formula & symmetry & system & theory & remark & result & expt. \\
\hline
TiRh$_{2}$Si & #139 & neutral antisite Si on the Rh sublattice, 32 atoms per supercell, pure elements as reference & DFT-HSE06 & doubtful: it includes the strain energy of another functional's geometry & formation energy 3.5 eV & - \\
SiGe & #44 & substitutional Bi on the Ge site (next to 4 Si), 1/16 substitution & LAK & - & theoretical widest gap near the Fermi level 0.420 eV; theoretical gap between filled and empty levels 0.000 eV & Si0.5Ge0.5 (alloy, amorphous): optical gap = 1.45 eV (film, hydrogenated a-Si,Ge:H, about 50 at.% Ge, glow discharge, Tauc plot) \\
TaAs & #62 & - & SevenNet-l3i5 (machine-learned potential) & doubtful: it relaxed to a cell whose proportions differ from the given one's by over 8% & volume 18 Å³/atom & - \\
Sc$_{5}$BiSe$_{4}$ (001) surface & #71 & 9.7 Å thick & SevenNet-0 (machine-learned potential) & - & surface energy 0.7 J/m2 & - \\
CsKAs$_{3}$ & #69 & - & r2SCAN+D4 & - & volume 36 Å³/atom & - \\
Sc2C & P-3m1 & (10-10) surface, 8.5 Å film & DFT (LDA) & doubtful: it includes the strain energy of another functional's geometry & surface energy 1.9 J/m2 & - \\
CsAuI$_{4}$O$_{12}$ & #5 & neutral I-site vacancy (site 1 of 2), periodic cell with 36 atoms & TM & - & net spin moment of the cell 1 μB; largest spin moment on one atom 0.500 μB & - \\
LaAuIn$_{5}$ & #123 & substitutional Cd on the In site (12-fold site), 1/20 substitution & HSEsol & - & density of states within about 0.4 eV of the Fermi level 0.365 states/eV per atom & - \\
V$_{5}$MnFe$_{4}$ & #123 & - & DFT-PBEsol & - & formation energy -0.2 eV/atom & - \\
LaRhGe (11-20) surface & #194 & 6.4 Å thick & HSEsol & - & density of states within about 0.2 eV of the Fermi level 0.804 states/eV per atom & - \\
Hf5Zn & P4/mmm & (110) surface, 8.9 Å film & DFT-r2SCAN & - & surface energy 1.8 J/m2 & - \\
La2Pt2SbP & P3m1 & (11-20) surface, 8.8 Å film & DFT-PBEsol & - & ionization energy 3.9 eV & - \\
TiMo$_{3}$Se$_{2}$Te$_{6}$ & #156 & substitutional Sb on the Mo site (site 2 of 3), doped with 11.1% antimony & rev-vdW-DF2 & - & density of states within about 0.4 eV of the Fermi level 0.470 states/eV per atom & - \\
Y3CuO & Cmcm & neutral O vacancy, 30-atom cell, from the pure elements & DFT-HSE06 & doubtful: it includes the strain energy of another functional's geometry & formation energy 6.2 eV & - \\
ZnPbTi$_{4}$N$_{2}$ & #187 & substitutional In on the Ti site (site 2 of 2), 1/16 substitution & r2SCAN+rVV10 & - & lattice constant a 3.094 Å; lattice constant c 13.76 Å; mean distance from the doped site to its 3 nearest neighbours 2.378 Å; change in volume per atom 2.609 % & - \\
Mg$_{2}$Pb$_{2}$SnS$_{5}$ (11-20) surface & #160 & 7.9 Å thick & HISS & doubtful: the cells may differ in a second way, such as a distortion that only some of them made, so their differences needn't come from the stated change & theoretical smallest direct gap 2.707 eV & - \\
CaPd4Ge2 & P42/mnm & Li substituting for Pd, 1 in 16 & DFT-HSE06 & - & density of states within about 0.4 eV of the Fermi level 0.365 states/eV per atom & - \\
K$_{2}$MnCl$_{6}$ & #225 & - & r2SCAN+rVV10 & - & largest spin moment on one atom 3.002 μB & - \\
benitoite-type BaSi$_{4}$O$_{9}$ & - & substitutional Ni on the Si site (6-fold site), 1/8 substitution & r2SCAN+rVV10 & - & substitution energy 7.1 eV & - \\
Mg$_{2}$CuAl (110) surface & #99 & 6.4 Å thick & DFT-r2SCAN & - & surface energy 0.9 J/m2 & - \\
Nb$_{6}$Mo$_{5}$Pt (001) surface & #71 & 20.3 Å thick & r2SCAN+D3(BJ) & - & density of states within about 0.2 eV of the Fermi level 0.640 states/eV per atom & - \\
Rb$_{3}$RhH$_{6}$ & #225 & substitutional Sr on the Rb site (6-fold site), 1/12 substitution & DFT-HSE06 & - & theoretical widest gap near the Fermi level 3.389 eV; theoretical gap between filled and empty levels 0.000 eV & - \\
MgPd2Zn & I4/mmm & neutral Pd vacancy, 32-atom cell & DFT-HSE06 & - & density of states within about 0.4 eV of the Fermi level 0.229 states/eV per atom & - \\
tetragonal BeAg2SnS4 & I-4 & In_Sn, 1 of 4 replaced & LDA+U & - & theoretical widest gap near the Fermi level 0.910 eV; theoretical gap between filled and empty levels 0.000 eV & - \\